Calculated properties

HSE06-D3(BJ)//r2SCAN+rVV10 predicts that the etch step (*Si)2(*SiH)SiH + Br2(g) → (*Si)2(*SiH)SiBr + HBr(g) (Br2 replacing H) on (2×1) Si(100) with H on every dimer atom, one each (1.18 nm² cell) (remark: not checked against measurements) has a ΔE$_{ads}$ before reaction (negative if bound) of -0.43 eV.